Calculated properties

formula, case, functional, bond length C-H [Å], bond length C-C [Å], height above the adsorbate-free surface's top heavy atom [Å]
"hydroxylated monoclinic ZrO2(-111), with 4.5 bridging OH per nm²", "C atom (bonded to 3 H and C; one of 2 alike) of intact adsorbed Ru(EtCp)2, coverage 0.75 per nm²", r²SCAN+rVV10, 1.09, 1.52, 4.1